Calculated properties

Compound  Space group  System  Theory  Thermoelectric power at 300 K and a carrier density of 1e+18 cm⁻³ [μV/K]  Thermoelectric power at 300 K and a carrier density of 1e+19 cm⁻³ [μV/K]  Thermoelectric power at 300 K and a carrier density of 1e+20 cm⁻³ [μV/K]  Thermoelectric power at 300 K and a carrier density of 1e+21 cm⁻³ [μV/K]
Ba3P14  P21/c  electrons  r2SCAN+SOC  -560  -366  -201  -67